Calculated properties

With r2SCAN, we obtain for InAlAsBi in P-4m2, tetragonal a density of 5.871 g/cm³, a mean distance to the nearest neighbour of 2.637 Å, a lattice constant a of 4.384 Å, a lattice constant c of 12.53 Å and a mean distance from the Bi site to its 4 nearest neighbours of 2.787 Å.